Calculated properties

1. monoclinic caesium hydrogen sulphate, -2.4% axial strain in the [100] direction: HSE06@PBE computed band gap 7.60 eV
2. La<sub>2</sub>In<sub>2</sub>N<sub>3</sub>F<sub>3</sub> in #6: GGA-PBEsol computed direct gap E<sub>g</sub>,dir 1.415 eV
3. PbSn<sub>3</sub>O<sub>8</sub> in #65: GGA-PBEsol (remark: without LO-TO splitting) highest phonon wavenumber at q = 0 (without LO–TO splitting) 707 cm-1
4. Ti<sub>3</sub>MoIrCu<sub>5</sub> in #38, at 8 gigapascals: GGA-PBEsol cell volume per atom 13.0 Å^3/atom
5. ZnCd3O4 in P-43m, +1% biaxial strain in the (111) plane: DFT-LDA cell volume per atom 14.6 Å^3/atom
6. InBa2NbO6 in P4/mmm, at 3 GPa: MACE-MPA-0 (machine-learned potential) cell volume per atom 14.7 Å^3/atom
7. CuO, sheet: DFT-LDA D(E) averaged from about 0.2 eV below to about 0.2 eV above E<sub>F</sub> 0.664 states/eV per atom
8. ordered Sn<sub>1.5</sub>Ge<sub>0.5</sub>SiN<sub>4</sub> in #6: DFT-LDA electron band mass 0.26 m0
9. CaLi<sub>2</sub> in #74: WC D(E) averaged from about 0.2 eV below to about 0.2 eV above E<sub>F</sub> 0.668 states/eV per atom
10. ZrSn<sub>3</sub>S<sub>8</sub>, 2D sheet, -1.5% in-plane uniaxial strain perpendicular to the shortest lattice vector: GGA-PBE ionization potential 6.67 eV
11. In3Ga3N4Sb2 in Cm, +3% biaxial strain in the (100) plane: r2SCAN+rVV10 cell volume per atom 18.5 Å^3/atom
12. ThRh<sub>2</sub> in #194: r2SCAN meta-GGA computed band gap 0.00 eV